DFT results

crystal	symmetry	system	functional	remark	result
Mg2ZrPt3	P-3m1	Cd substituting for Mg (site 3 of 3), 1 in 12	WC	-	density of states within about 0.4 eV of the Fermi level 0.495 states/eV per atom
GaAl4P2As3	R3m	(11-20) surface, 5.9 Å film	HSE06 hybrid DFT	-	ionization energy 5.86 eV
S2SeSr6Te3	C2, #5	-	MACE-MPA-0 (machine-learned potential)	-	volume 33.4 Å³ per atom
NiAu2In intermetallic	P4/mmm, #123	neutral Ni monovacancy, 32-atom cell, chemical potentials of the pure elements	optPBE-vdW	doubtful: it includes the strain energy of another functional's geometry	formation energy -0.05 eV
ordered Ta0.5Nb0.5W	P4mm, #99	-	DFT (PBEsol)	-	calculated band gap 0.00 eV
Y5Ru2O12	C2/m	-	r2SCAN meta-GGA	-	magnetic moment 0.26 μB per atom
silver tin selenide Ag5SnSe6	C2/m, #12	-	DFT-LDA	-	calculated band gap 0.00 eV
tin zinc sulfide SnZnS2	Cm, #8	-	r2SCAN+D3(BJ)	-	volume 22.1 Å³ per atom
Ba2AgCu intermetallic	P2_1/m, #11	(010) surface plane, 9.3 Å thick layer	DFT (PBEsol)	-	calculated band gap 0.00 eV
gold antimonide Au3Sb	Pmmn, #59	-	DFT (PBEsol)	doubtful: the k-mesh, or the interpolation on it, may be too coarse	lattice constant a 4.532 Å; lattice constant b 5.856 Å; lattice constant c 5.813 Å
Sr3Pd2Al9 intermetallic	Immm, #71	Sn-on-Al substitution (4-fold site), 5.56% Sn doping	r2SCAN+D3(BJ)-ATM+SOC	-	density of states within about 0.4 eV of the Fermi level 0.369 states/eV per atom
magnesium palladium fluoride MgPdF4	-	(010) surface slab, ~13 Å thick ({110} of the parent tetragonal lattice), outermost F replaced by H	r2SCAN meta-GGA	-	density of states within about 0.2 eV of the Fermi level 0.448 states/eV per atom
YTi2Ir2 intermetallic	-	(100) surface slab, approximately 8 Å thick, indexed in the ordered unit cell, with Co on the outermost Ir sites	r2SCAN meta-GGA	-	work function 3.31 eV
hafnium molybdenum nitride HfMoN	P4/nmm, #129	C-on-N substitution, 1 of 8 replaced	r2SCAN meta-GGA	-	substitution energy 1.79 eV
silica	P-1, #2	Mg-on-Si substitution (site 2 of 2), 1 of 12 replaced	DFT (PBEsol)	-	substitution energy 6.77 eV
As2CaO8Sn	C2/m, #12	neutral Ca monovacancy, 48 atoms per supercell	HSE06 hybrid DFT	-	calculated widest gap near the Fermi level 2.452 eV; calculated gap between filled and empty levels 1.914 eV; net spin moment of the cell 2 μB; largest spin moment on one atom 0.733 μB
Cd7Se5Te2	I-4m2, #119	neutral Cd antisite on the Te site, 28-atom cell, chemical potentials of the pure elements	vdW-DF2	doubtful: it includes the strain energy of another functional's geometry	formation energy 2.18 eV
hafnium tungsten nitride HfW3N2	P4mm, #99	-	r2SCAN+SOC	-	density of states within about 0.4 eV of the Fermi level 0.288 states/eV per atom
molybdenum ditelluride	-	Nb-on-Mo substitution in a sheet, 1 of 12 replaced	r2SCAN meta-GGA	-	lattice constant a 3.570 Å; height between the outermost atoms 3.632 Å; mean distance from the doped site to its 6 nearest neighbours 2.779 Å; change in area per atom 0.448 %
scandium oxide Sc6O5	C2/m, #12	(010) surface plane, 9.4 Å thick layer	HSE06 hybrid DFT	-	work function 2.86 eV
Ba2Pd6SiP	R-3m	neutral C interstitial, 30-atom cell, from the pure elements	BLYP	doubtful: it includes the strain energy of another functional's geometry	formation energy 2.31 eV
Al2S3	R-3c	-	DFT (PBEsol)	-	bulk modulus 103 GPa
PSc2Te2	R-3m, #166	-	r2SCAN-L	doubtful: it includes the strain energy of another functional's geometry	formation energy -1.24 eV per atom
magnesium hexafluorotitanate	R-3, #148	Ga-on-Ti substitution, 1 of 4 replaced	r2SCAN+D3(BJ)-ATM	-	net spin moment of the cell 1 μB; largest spin moment on one atom 0.141 μB